Calculated properties

## V3Nb3As2 [R32, rhombohedral]
GGA-PBE results
formation enthalpy: -0.36 eV/atom

## Ti3SrCa2O9 [Amm2, orthorhombic]
SevenNet-0 (machine-learned potential) results
formation enthalpy: -3.15 eV/atom

## Hf4ZrSe10 [P-3m1]
LAK results
remark: doubtful: it includes the strain energy of another functional's geometry
formation enthalpy: -1.45 eV/atom

## HfTi3Si4 [Pmmm]
TPSS results
remark: doubtful: it includes the strain energy of another functional's geometry
formation enthalpy: -0.56 eV/atom

## Ga3As2N5 [I-4m2, tetragonal]
PET-OMat-S (machine-learned potential) results
formation enthalpy: 0.23 eV/atom

## In2BP3 [P3m1, trigonal]
GGA-PBEsol results
formation enthalpy: 0.11 eV/atom

## LaCa2CP [P4mm, tetragonal]
PET-OMAD-S (machine-learned potential) results
formation enthalpy: -0.43 eV/atom

## SnBaSO6 [F-43m, cubic]
MACE-MPA-0 (machine-learned potential) results
formation enthalpy: -1.36 eV/atom

## Co3Pt2Si10 [R-3m, rhombohedral]
PET-OMat-S (machine-learned potential) results
formation enthalpy: -0.44 eV/atom

## GaInNAs [P3m1, trigonal]
SevenNet-0 (machine-learned potential) results
formation enthalpy: -0.05 eV/atom

## Li2BiNbO6 [R-3]
GGA-PBE results
formation enthalpy: -1.89 eV/atom

## MoZrNa2O6 [R3, rhombohedral]
GGA-PBE results
remark: doubtful: it includes the strain energy of another functional's geometry
formation enthalpy: -2.38 eV/atom

## Ag3Fe [Pmm2, orthorhombic]
GGA-PBE results
formation enthalpy: 0.29 eV/atom

## InGaAsBi [Pmm2, orthorhombic]
GGA-PBEsol results
formation enthalpy: -0.04 eV/atom

## FeCdBaH6 [F-43m, cubic]
GGA-PBE results
formation enthalpy: -0.22 eV/atom

## AlIn5P6 [Cm, monoclinic]
rVV10 results
remark: doubtful: it includes the strain energy of another functional's geometry
formation enthalpy: -0.28 eV/atom

## PbCdTe2 [R3m]
DFT-LDA results
formation enthalpy: -0.18 eV/atom

## WPCl [P-6m2, hexagonal]
PBE+D3(BJ) results
formation enthalpy: 0.01 eV/atom

## TiVCN [P4/mmm, tetragonal]
LAK results
remark: doubtful: it includes the strain energy of another functional's geometry
formation enthalpy: -1.03 eV/atom

## Pb5C4Ge [R3m, rhombohedral]
PW91 results
remark: doubtful: it includes the strain energy of another functional's geometry
formation enthalpy: 1.26 eV/atom

## Nb2CB [R-3m, rhombohedral]
SevenNet-l3i5 (machine-learned potential) results
formation enthalpy: -0.58 eV/atom

## beta-SiC
DFT-LDA results
formation enthalpy: -0.26 eV/atom
experiment: formation enthalpy -0.338 eV/atom (cubic, beta, 298.15 K)

## Ge2BiScO5 [P3m1, trigonal]
rev-vdW-DF2 results
formation enthalpy: -1.69 eV/atom

## SnTaTe4 [P2/m, monoclinic]
PBE+D3(BJ) results
formation enthalpy: -0.21 eV/atom